DFT results

Q: What does r²SCAN+rVV10 give for a Cl atom (bonded to 3 Ru of the surface; one of 2 alike) of the adsorbed product of the step MoCl4* → MoCl3* + Cl* (earlier: MoCl5 dissociates at its bond to Cl) on bare Ru(0001) surface (coverage = 0.99/nm2) (remark: the product may have lower forms)?
A: The shortest Cl–Ru_surf bond distance is 2.45 Å, the d_max(Cl–Ru) to the surface is 2.53 Å and the height above the topmost non-hydrogen atom of the adsorbate-free surface is 1.9 Å.

Task: estimate the r²SCAN+rVV10 result for an unsupported (100) nanosheet comprising 6 cationic layers of orthorhombic Pbcn-Hf0.5Zr0.5O2 (indices in the a, b, c = 4.9, 5.7, 5.2 Å setting, Hf/Zr alternating plane by plane, after adsorption of 2 H2O per side per 30 Å² cell) (remark: the same calculation in HSE06 missed its lab check; sensitive to the arrangement of H; the k-mesh can miss a band edge).
Answer: E_vac − E_VBM(bulk) averaged over both surfaces 7.50 eV

Q: What does rev-vdW-DF2 give for PF3-covered Ir(111) (slab area 1.03 × 10⁻¹⁴ cm² per cell)?
A: The work function for an areal density of 3.9 adsorbates per nm² is 5.49 eV, the average net Bader charge on each adsorbate at 3.9 nm^-2 is 0.15 e, the work function for an areal density of 4.8 adsorbates per nm² is 5.53 eV, the average net Bader charge on each adsorbate at 4.8 nm^-2 is 0.13 e, the work function for an areal density of 5.8 adsorbates per nm² is 5.53 eV and the average net Bader charge on each adsorbate at 5.8 nm^-2 is 0.12 e.

Q: What does r²SCAN+rVV10 give for the tetragonal (P42/nmc) phase of HfO2 doped with In on 6.25% of cation sites, with 1.56% of the O sites vacant for charge compensation (unstressed, disorder represented by a single Hf30In2O63 quasirandom cell) (remark: the tetragonal cell is distorted, and is tetragonal only on average)?
A: The volume per cation is 33.24 Å3.

Task: estimate the PBEsol ΔSCF on r²SCAN+rVV10 geometries result for a surface Co atom (bonded to 7 Si, and to O of the adsorbate; 0.7 Å below the adsorbate-free surface's top heavy atom) beside intact adsorbed HCHO on clean CoSi2(111) surface with Si–Co–Si trilayer termination (coverage = 0.91/nm2) (remark: its lab check passed, but had no case like this).
Answer: EB(Co 2p3/2) − EB(substrate Co 2p3/2) -0.37 eV

Q: What does ωB97X-D3(BJ) give for gaseous C6H5Cl⁺ (doublet, cation of: chlorobenzene)?
A: The minimum Hirshfeld spin population on a single CH group is 0.02 and the highest integrated spin density on one CH moiety (Hirshfeld partitioning) is 0.32.

Task: estimate the r²SCAN result for a Zn atom (bonded to 4 O; 3.86 Å from the defect) at interstitial H (charge +1; as a hydroxyl; nearest metals Ga at 2.5 Å, Zn at 2.5 Å, Zn at 2.5 Å, Zn at 2.6 Å and Zn at 2.9 Å) in a-In–Ga–Zn–O with cation ratio In:Ga:Zn = 1:1:4 (remark: not checked against measurements; a learned potential made the glass; without the cell's charged background, about 0.2 eV higher per unit of positive charge; with the core hole its sign may differ).
Answer: initial-state ΔBE(Zn 1s) vs. the Zn mean in the defect-free film 0.07 eV and initial-state Zn 1s core-level shift (CLS) from the same atom's binding energy in the pristine structure -0.01 eV

Task: estimate the rev-vdW-DF2 result for the cyclo-CH(CH3)CH2CH2CH2CH2 adsorption structure on Pt(111) (remark: this method missed its lab check on binding energies).
Answer: harmonic Gibbs free energy of adsorption at 10 Pa and 200 °C 0.41 eV, harmonic Gibbs free energy of adsorption at 10 Pa and 300 °C 0.66 eV and harmonic Gibbs free energy of adsorption at 10 Pa and 400 °C 0.92 eV

Task: estimate the PBEsol result for a 3-atom Mo cluster on Si0.5Ge0.5(100)-(2×1), with one H on each dimer atom (lowest form found, including any reaction with the surface) (remark: the same calculation in r2SCAN+rVV10 missed its lab check; an atom lies within the surface; includes the cost of raising sunken adatoms to the surface; it reacts with the surface, and a lower structure may well be missing).
Answer: island binding energy per atom with respect to well-separated adatoms (> 0 if bound) 1.49 eV

Q: What does HSE06 give for a regular Si-Si bond with added F near the interface of Si4O5N2 on Si(001) (1.0 angstroms inside the silicon from interface 1) (remark: one site in one model; not checked against measurements)?
A: The reaction energy ΔE for passivation with a reservoir of F2 molecules (Fermi level in the middle of the silicon band gap, negative when exothermic) is -3.57 eV and the passivation energy with HF, releasing 1/2 H2 (negative if exothermic, Fermi level at Si midgap) is -0.66 eV.

Task: estimate the RPBE-D3//r²SCAN+rVV10 result for AlHMe2 adsorbed on bare Si(100), with buckled dimers (p(2×2)) (molecular adsorption, coverage 0.85 nm⁻²) (remark: the same calculation in r2SCAN+rVV10 missed its lab check; counts from the monomer, though the vapour can be largely dimers; at best metastable, as a reacted form is lower in r2SCAN+rVV10).
Answer: ΔE_ads (negative means binding) -1.13 eV

Q: What does rev-vdW-DF2//r²SCAN+rVV10 give for HNEt2 adsorbed on a free monolayer of MoS2 (molecular adsorption, coverage 0.72 nm⁻²) (remark: not checked against measurements)?
A: The ΔE_ads (negative means binding) is -0.44 eV.

Task: estimate the LDA result for vacancy-compensated Zn-doped Pca2₁ Hf0.5Zr0.5O2, Zn on 9.38% of cation sites and vacancies on 4.69% of O sites (unstressed, disorder represented by a single Zr15Hf14Zn3O61 quasirandom cell) (remark: linear only in small fields).
Answer: mean static k value at fixed strain 25.6, static dielectric constant along the long a axis at fixed strain 21.3, clamped static relative permittivity along b 25.3 and static dielectric constant parallel to the polarization axis c at constant strain 30.3

Task: estimate the PBEsol result for Nb segregant at the Ta-terminated Mo(110)/WC-type TaN(0001) coincidence interface (areal solute density 1/1.05 nm⁻², commensurate 15:14 surface cells, θ = 0.4°, ε(TaN) = 1.4%, -0.7%) (remark: the same calculation in r2SCAN missed its lab check; an idealized interface, with no sites tried inside the TaN).
Answer: solute-induced change in the work of separation per solute atom in the Rice-Wang model, solute on the Mo side after fracture (negative = embrittling) -0.24 eV

Task: estimate the RPBE result for diffusion of the interstitial C along the coincidence interface of tetragonal WSi2(110) with Ti-terminated TiN(111) (4:9 supercell match, relative rotation 0.2°, with the strain (1.2% and 0.4%) applied to TiN) (remark: the same calculation in r2SCAN missed its lab check; an idealized interface).
Answer: energy of the defect at the boundary minus that of the same defect in bulk WSi2 -3.38 eV

Q: What does HSE06 give for a Mn substitutional on Si in 4H-SiC (4H polytype, charge 0, spin 3/2, on the hexagonal site of Si, about C3v symmetry, nucleus: Si with 4 C at 1.87 to 1.89 Å, 3.12 Å from the atom with the most spin, mean of 3 alike) (remark: may be spin-contaminated; the isotropic part lacks core polarization)?
A: The ²⁹Si isotropic hyperfine coupling constant is -14.7 MHz and the A_dip(²⁹Si) (A∥ = A_iso + 2A_dip) is -1.08 MHz.